compound & symmetry & method & remark & E_form [eV/atom] \\
\hline
orthorhombic Pt₅FeV₂ & Cmmm & DFT (PBEsol) & doubtful & -0.5 \\